At the transition-state theory on optB88-vdW//r²SCAN+rVV10 level, the reaction O-H* + Hf(MeCp)2Me(OMe) → O-Hf(MeCp)2Me* + MeOH (Hf(MeCp)2Me(OMe) = methoxo(methyl)bis(methylcyclopentadienyl)hafnium) at a full inhibitor layer of bis(dimethylamino)dimethylsilane (bound by SiMe2(NMe2)2 + H* → SiC4H12N* + C2H7N; 1.7 per nm²) on OH-terminated amorphous HfO₂ (6.7 OH nm⁻²) (supercell area 1.19 nm², p_gas = 10 Pa) (remark: not checked against measurements; a surface atom is drawn up, over an unknown barrier; from a constrained structure, not a true saddle; one patch of a glass that a learned potential made; with estimated vibrations) shows an Arrhenius activation energy at 250 °C, relative to the adsorbed state of 1.86 eV, a log10 k_fwd (k_fwd in s⁻¹, adsorbed reactant) at 250 °C of -7.1 and a base-10 logarithm of the reactive sticking coefficient, 250 °C of -17.6.
At the PBE0-D3(BJ)/SMD//B3LYP-D4 with 12 explicit outer waters level, the aqueous deprotonation reaction [P(OH)₄]⁺ → [PO(OH)₃] + H⁺ (remark: the same calculation in ωB97M-V/SMD missed its lab check; the method's mean absolute error on like measurements is 2.2 log units; a structure keeps a stray imaginary mode; a species often fell apart among outer waters) shows a pKa (25 °C) of 0.3.
According to ωB97M(2)//PBE0-D3(BJ), the gas-phase reaction MgF2 → MgF + F (remark: not checked against measurements) has a bond dissociation energy at 298 K (as an enthalpy) of 560.4 kJ/mol.
According to scalar-relativistic PBE0, an isolated pair of neutral Ni and Cs atoms (lowest electronic state found, relative to the separate atoms) (remark: not checked against measurements) has an E_int at R = 2.2 Å of -0.114 eV.
According to HSE06 (relaxed in HSE06), a V_O+2H complex in a-InZnO (In:Zn = 1:3) (remark: a learned potential made the glass; not checked against measurements) has a reaction energy per H for filling the vacancy with H from H₂(g), standard deviation over sites (q = 0 empty, q = 0 filled, E_F at CBM) of 0.24 eV and a reaction energy per H for filling the vacancy with H from H₂(g), standard deviation over sites (q = +2 empty, q = 0 filled, E_F at CBM) of 0.34 eV.
At the r²SCAN+rVV10 level, tetragonal P42/nmc Hf₀.₅Zr₀.₅O₂ with Al substituting 3.12% of the cation sites and F substituting 1.56% of the anion sites (zero stress, one Zr₁₆Hf₁₅AlO₆₃F special quasirandom structure (SQS)) shows a Z*(Al), mean of 3.22 e, a Z*(Hf), mean of 5.28 e, a Z*(Zr), mean of 5.38 e, a Z*(O), mean of -2.65 e and a Z*(F), mean of -1.49 e.
At the r²SCAN+rVV10 level, charge-compensated Al-doped tetragonal Hf₀.₅Zr₀.₅O₂ (P42/nmc) with Al on 6.25% of cation sites and vacancies on 1.56% of O sites (Hf₁₅Zr₁₅Al₂O₆₃ SQS supercell, one configuration, matched to the polar phase's (001) plane at 0% biaxial strain, own lowest-energy orientation) (remark: the tetragonal cell is distorted, and is tetragonal only on average; the atoms moved further after the cell was relaxed, which leaves some stress) shows an effective coordination of O atoms of 3.1 and an average length of bonds to O of 2.103 Å.
At the optB88-vdW//rev-vdW-DF2 level, the dissociation of Mo(NH)Br₂* into MoBr₂* and NH* on Mo/N-terminated β-Mo₂N(001) (remark: the same calculation in rev-vdW-DF2 missed its lab check; the saddle has no imaginary mode on a rigid slab) shows an activation energy from the adsorbed reactant of 0.71 eV.
According to LAK on r²SCAN geometries, an O atom (bonded to 1 In and 2 Zn; 3.47 Å from the defect) at an O vacancy holding two H (charge 0; as two H on metals; the missing O was bonded to 2 In, 1 Ga and 1 Zn; nearest metals In at 2.0 Å, Ga at 2.3 Å, In at 2.5 Å, Zn at 2.5 Å and Zn at 3.4 Å) in low-density amorphous InGaZnO₄ (4.75 g/cm³) (remark: such values missed their lab check; a learned potential made the glass) has a nuclear quadrupole coupling constant C_Q of ¹⁷O of 5.54 MHz.
According to r²SCAN+rVV10, polar o-phase Hf₀.₅Zr₀.₅O₂ (Pca2_1) doped with Y on 6.25% of cation sites, with 1.56% of the O sites vacant for charge compensation and a further 1.56% vacant uncompensated (zero stress, one Hf₁₅Zr₁₅Y₂O₆₂ special quasirandom structure (SQS)) (remark: not checked against measurements) has a mean static k value at fixed strain of 23.2, an ε_∞ (mean) of 5.05, a long-axis (a) static dielectric constant, strain-clamped of 20.1, a clamped static relative permittivity along b of 24.2 and an ε_33^S (static, polar axis c) of 25.3.
According to r²SCAN + T-matrix and Boltzmann transport, Nb on C's site in C in Fd-3m (charge +1, Nb relaxed off the site, no free-carrier scattering, 1e20 defects/cm³) (remark: this method missed its lab check on dopants that give free carriers) has a decrease in the lattice contribution to the thermal conductivity at 300 K of 82 % and an increase in inverse thermal conductivity at 300 K of 1.9 m K/kW.
At the CCSD(T)//ωB97X-D3(BJ) level, the loss of NH₂ from WO(NH₂) to give WO in the gas phase (remark: not checked against measurements; a ground state's spin is unsure) shows a bond dissociation energy at 0 K of 3.76 eV.